First-principles data

H interstitial in 1:3:2 (In:Ga:Zn) amorphous In-Ga-Zn oxide (structure 8, 168 atoms per cell) was studied in r²SCAN + transition-state theory (remark: a learned potential made the glass; not checked against measurements), where its H/D isotope effect on diffusivity (DH/DD) at 100 °C equals 2.3, its H/D isotope effect on diffusivity (DH/DD) at 200 °C equals 2.0, its H/D isotope effect on diffusivity (DH/DD) at 300 °C equals 1.8 and its H/D isotope effect on diffusivity (DH/DD) at 400 °C equals 1.7.